Computed values

intergranular diffusion of H along the Σ5 (310)[001] symmetrical tilt boundary in fcc Cu was studied in PBEsol (remark: the same calculation in r2SCAN missed its lab check), where its ΔE_seg (reference: most stable solute site in bulk Cu, negative = segregation favored) equals -0.22 eV.